Calculations on one CH4 molecule on a freestanding single h-BN layer with a 10-atom fused double-ring pore whose 8 rim atoms are each mono-H-terminated (relaxed defect asymmetric between its two sides, one designated the upper) with rev-vdW-DF2 on r²SCAN+rVV10 geometries (remark: r2SCAN+rVV10 missed its lab check on the few such cases measured; partly strain, at r2SCAN+rVV10's lattice constant) yield a barrier to pass through the sheet from its deepest physisorption well of 0.43 eV.